Calculated properties

r2SCAN meta-GGA run on Hf(P2S6)2 in I4_1/a, #88 (remark: without LO-TO splitting) finished: top optical phonon = 628 cm⁻¹
r2SCAN meta-GGA run on NiAs-type TiAs in P6_3/mmc, #194 (remark: without LO-TO splitting) finished: top optical phonon = 272 cm⁻¹
r2SCAN meta-GGA run on Cu2ZrSn2S5 in C2/m (remark: has imaginary modes; without LO-TO splitting) finished: top optical phonon = 330 cm⁻¹
r2SCAN+rVV10 run on ZrP2Se6 in R3, #146 (remark: without LO-TO splitting) finished: top optical phonon = 498 cm⁻¹